PBE+D3(BJ) predicts that a neutral vacancy on the Te sublattice in WSTe (#187) (24-atom simulation cell, with respect to the elemental phases) has a defect formation enthalpy ΔHf of 1.8 eV.
PET-OMat-S (machine-learned potential) gives a neutral Ti self-interstitial in TiWC₂ (#187) (32-atom simulation cell, with respect to the elemental phases) a defect formation enthalpy ΔHf of 1.9 eV.
PW91 predicts that a neutral In antisite on the Ga site (site 3 of 3) in ordered In₀.₄Ga₀.₆As (#8) (40-atom simulation cell, with respect to the elemental phases) (remark: doubtful: it includes the strain energy of another functional's geometry) has a defect formation enthalpy ΔHf of 0.5 eV.
GGA-PBEsol gives a neutral vacancy on the C sublattice (site 2 of 3) in Ta₂Ti₂C₃ (#160) (28-atom simulation cell, with respect to the elemental phases) a defect formation enthalpy ΔHf of 1.7 eV.
PET-OMAD-S+D3(BJ) (machine-learned potential) gives a neutral Se-on-Sn antisite in TiSnS3Se (P3m1) (24-atom cell, from the pure elements) a defect formation enthalpy ΔHf of 1.9 eV.
PET-OMAD-S (machine-learned potential) predicts that a neutral Ge antisite on the Si site (site 6 of 6) in ordered Si₀.₅Ge₀.₅ (#1) (Ge-rich limit, 48-atom supercell) has a defect formation enthalpy ΔHf of 0.0 eV.
PW91 predicts that a neutral vacancy on the Sn sublattice (3-fold site) in Sn₂Mg₂As₃ (#160) (28-atom simulation cell, with respect to the elemental phases) (remark: doubtful: it includes the strain energy of another functional's geometry) has a defect formation enthalpy ΔHf of 0.9 eV.
r²SCAN gives neutral interstitial O in NbTaHfC₃ (#107) (30-atom simulation cell, with respect to the elemental phases) a defect formation enthalpy ΔHf of 1.3 eV.
MACE-MPA-0+D3(BJ) (machine-learned potential) gives a neutral Zn antisite on the Mg site (site 2 of 2) in ZnCdMgO₃ (#156) (36-atom simulation cell, with respect to the elemental phases) a defect formation enthalpy ΔHf of 2.5 eV.
GGA-PBE predicts that a neutral vacancy on the Si sublattice (site 3 of 4) in ordered Zr₀.₅Ti₀.₅Si₂ (#38) (54-atom simulation cell, with respect to the elemental phases) (remark: doubtful: it includes the strain energy of another functional's geometry) has a defect formation enthalpy ΔHf of 1.2 eV.
PET-OMat-S (machine-learned potential) gives a neutral Sn antisite on the Hf site (4-fold site) in ordered HfSn₀.₅Si₀.₅O₄ (#119) (48-atom simulation cell, with respect to the elemental phases) a defect formation enthalpy ΔHf of 6.2 eV.
MACE-MPA-0 (machine-learned potential) predicts that a neutral vacancy on the O sublattice (site 1 of 3) in ordered Sn₀.₇₅Ge₀.₂₅O₂ (#12) (36-atom simulation cell, with respect to the elemental phases) has a defect formation enthalpy ΔHf of 3.8 eV.